SevenNet-0+D3(BJ) (machine-learned potential) run on In4Si3GeO14 (R-3m) finished: Debye temperature (elastic) = 567.0 K
SevenNet-l3i5+D3(BJ) (machine-learned potential) run on LaY2ScO6 (R3) finished: Debye temperature (elastic) = 455.9 K
MACE-MPA-0 (machine-learned potential) run on Ba2SrZr2SnO9 (Cmmm) finished: Debye temperature (elastic) = 468.4 K
DFT (PBEsol) run on ScZnInO4 (R3m) finished: Debye temperature (elastic) = 450.9 K
GFN1-xTB (tight binding) run on GeSi3 (C2/m) finished: Debye temperature (elastic) = 455.2 K
PET-MAD-S 1.6 (machine-learned potential) run on KRbAgAlF6 (F-43m) finished: Debye temperature (elastic) = 292.1 K
DFT (PBE) run on ZrTiN (Pmn21) finished: Debye temperature (elastic) = 550.0 K
PET-MAD-S 1.6 (machine-learned potential) run on ZrGe2Si3N8 (Pm) finished: Debye temperature (elastic) = 404.7 K
PET-MAD-S 1.6+D3(BJ) (machine-learned potential) run on Al2InGa3Sb6 (Cm) finished: Debye temperature (elastic) = 239.7 K
PET-OMat-S (machine-learned potential) run on In4Ga2P3As3 (Cm) finished: Debye temperature (elastic) = 279.5 K
optB88-vdW run on PtAu (P4/mmm) finished: Debye temperature (elastic) = 171.7 K
PET-MAD-S 1.6 (machine-learned potential) run on Al4Sb3Bi (Pmm2) finished: Debye temperature (elastic) = 252.4 K
DFT (PBEsol) run on CoAl5 (P2/m) finished: Debye temperature (elastic) = 547.0 K
MACE-MPA-0 (machine-learned potential) run on Al4HfZrO10 (Amm2) finished: Debye temperature (elastic) = 554.2 K
MACE-MPA-0 (machine-learned potential) run on Mn3Cu2AuSn2 (Pm) finished: Debye temperature (elastic) = 245.0 K
DFT (PBEsol) run on Cd4HgTe5 (Imm2) finished: Debye temperature (elastic) = 154.9 K
DFT (PBE) run on BaSrLiReO6 (F-43m) finished: Debye temperature (elastic) = 372.7 K
DFT (PBE) run on TiMoP2 (Imm2) finished: Debye temperature (elastic) = 573.2 K
DFT (PBEsol) run on Cu3Pt (Pm-3m) finished: Debye temperature (elastic) = 317.3 K
MACE-MPA-0 (machine-learned potential) run on ZrHf3O8 (C222) finished: Debye temperature (elastic) = 334.8 K
SevenNet-l3i5 (machine-learned potential) run on Li3AgMg2C4O12 (P1) finished: Debye temperature (elastic) = 369.1 K
DFT (PBEsol) run on Ta2NbN3 (Amm2) finished: Debye temperature (elastic) = 655.9 K
rVV10 run on Ge2SeS (Pm) finished: Debye temperature (elastic) = 255.7 K
vdW-DF-cx run on ZnCdTe2 (P-4m2) finished: Debye temperature (elastic) = 185.2 K